Computed values

Cu<sub>2</sub>GaAlO<sub>4</sub> (No. 164), uniaxial strain ε = +1% along [11-20] / PBEsol / E<sub>strained</sub> − E<sub>unstrained</sub>: 0.674 meV/atom / axial stress under uniaxial loading (tensile positive): 2.264 GPa
HfZr<sub>2</sub>TiO<sub>8</sub> (No. 10), under biaxial strain of -1% in the (001) plane / PET-OMat-S (machine-learned potential) / E<sub>strained</sub> − E<sub>unstrained</sub>: 2.302 meV/atom / mean in-plane stress (negative in compression): -3.009 GPa